First-principles data

We ran RPBE//r2SCAN+rVV10 on the ligand transfer F* + Al(C2H5)3 → C2H5* + AlF(C2H5)2, which hands C2H5 to a top Si atom (originally bonded to 3 O and 1 F) on a-SiO2 with an areal fluorine density of 4.1×10¹⁴ cm⁻² (surface area of 1.45 nm² per cell) (remark: not checked against measurements; one patch of a glass that a learned potential made; the surface is metastable, as it has a lower form) and found that its adsorption energy before reaction (negative if bound) is 0.65 eV, its reaction energy (from the separated reactants to the separated products) is -0.75 eV, its reaction energy (from the separated reactants to the adsorbed products, before desorption) is 0.06 eV and its desorption energy of the gaseous product is -0.81 eV.